[r²SCAN] ScCuZnAl (space group F-43m): volume = 15.2 Å³/atom
[r2SCAN+rVV10] Mo3S4Te4W (space group P-6m2): volume = 21.5 Å³/atom
[r2SCAN+rVV10] SbP (space group C2/m): volume = 25.7 Å³/atom
[r²SCAN] ScPd3Au2 (space group Cmmm): volume = 16.3 Å³/atom
[r²SCAN] intermetallic Ba2Sr3Mg2 (space group Cmmm): volume = 48.6 Å³/atom
[r²SCAN] CdNa4O12Si4Zn (space group C2): volume = 13.2 Å³/atom
[r²SCAN] intermetallic ScZr2Zn3 (space group P4/mmm): volume = 18.4 Å³/atom
[r2SCAN+rVV10] VOCl3 (space group Pnma): volume = 24.7 Å³/atom